compound  symmetry  case  theory  result
ScIn<sub>2</sub>Se<sub>4</sub>  R-3m  -  rev-vdW-DF2  E<sub>form</sub> -0.86 eV per atom
(111)-oriented Mg<sub>15</sub>ZrSi<sub>16</sub>O<sub>48</sub> surface  Cmm2  -  r2SCAN  specific surface energy 0.82 J/m²
Ta4SiC2  Cmcm  dilute Zn solute  r2SCAN  dilute heat of solution of Zn 0.29 eV; Zn dissolution enthalpy under solute-saturated conditions 0.29 eV; misfit volume of Zn 1.0 Å3
BaCu<sub>3</sub>O<sub>4</sub>  Cmmm  -  r²SCAN+U  compression modulus 88 GPa
(011)-oriented AgPS surface  Pnma  -  r2SCAN  specific surface energy 0.39 J/m²
BaCdS<sub>2</sub>  Pnma  -  r²SCAN+U, scaled to measurement  r2SCAN+U-derived photon energy of Mn(II) emission 2.26 eV
NiZr<sub>12</sub>Sn<sub>3</sub>O<sub>32</sub>  I-42m  spin-paired calculation  r2SCAN  density 6.25 g/cm^3; cohesive energy of the solid 6.73 eV per atom
InGa<sub>2</sub>As<sub>3</sub>  Cc  -  a fit to the RPA's screening (on r²SCAN's bands)  range-separation parameter of the model dielectric function 1.18 Å⁻¹
BaGeSi<sub>3</sub>O<sub>9</sub>  P-6c2  -  r2SCAN  density 4.03 g/cm^3; E<sub>compound</sub> − E<sub>competing</sub> phases -17 meV atom⁻¹; cohesive energy of the solid 6.12 eV per atom
NbMnPd6  P4/mmm  -  r2SCAN  E<sub>surf</sub> for the lowest-energy termination of the most easily formed face 1.50 J/m²; work function Φ for the most stable facet and termination 4.42 eV
ordered Hg<sub>0.8</sub>Cd<sub>0.2</sub>Te<sub>0.2</sub>Se<sub>0.8</sub>  R3m  -  r²SCAN+rVV10  E<sub>form</sub> -0.30 eV per atom
Ba<sub>2</sub>Ni<sub>3</sub>N<sub>2</sub>  Aea2  -  r2SCAN  density 5.90 g/cm^3; E<sub>compound</sub> − E<sub>competing</sub> phases 18 meV atom⁻¹; cohesive energy of the solid 4.44 eV per atom; total density of states (TDOS) at E<sub>F</sub> 0.37 per eV per atom
(10-11)-oriented ZrSn<sub>15</sub>S<sub>32</sub> surface  R-3m  -  r2SCAN  specific surface energy 0.39 J/m²
TeF4  P212121  (113) surface  r²SCAN+rVV10  specific surface energy 0.30 J/m²
Tl<sub>2</sub>MgSnS<sub>4</sub>  I-42m  -  HSE06  theoretical minimum direct energy gap 1.45 eV; theoretical E<sub>g</sub> (with SOC) 1.24 eV
Ca<sub>2</sub>Ge<sub>7</sub>O<sub>16</sub>  P-4b2  gallium at the germanium position (Ga<sub>Ge</sub>)  r²SCAN, against HSE06's band edges  energy separation between the deepest defect level and the nearest band edge 1.60 eV; acceptor energy level E<sub>A</sub> measured from the top of the valence band 1.60 eV
Ni<sub>2</sub>Ga<sub>2</sub>Ge  P-3m1  -  r2SCAN  magnetic moment 0.00 μ_B/atom
(11-23)-oriented Ti<sub>2</sub>NbMo<sub>2</sub> surface  R-3m  -  r2SCAN  work function φ 3.65 eV
(0001)-oriented Hf<sub>2</sub>GaC surface  P6<sub>3</sub>/mmc  -  r2SCAN  meta-GGA (r2SCAN) adsorption energy for *F -3.314 eV
(2-1-13)-oriented Chevrel-phase Mo<sub>3</sub>Te<sub>4</sub> surface  -  -  RPBE  specific surface energy 0.19 J/m²
ordered Hf<sub>0.5</sub>Ti<sub>0.5</sub>TaB<sub>2</sub>  Pmm2  -  r2SCAN  shear modulus 197 GPa; Young's modulus 467 GPa
YIn<sub>3</sub>S<sub>6</sub>  P2<sub>1</sub>/m  -  r²SCAN+rVV10  theoretical minimum direct energy gap 1.81 eV
LaSb2  Cmce  (101) surface  r²SCAN+rVV10  work function φ 3.97 eV
La2GdO3  P-3m1  (10-11) surface  r2SCAN  specific surface energy 1.01 J/m²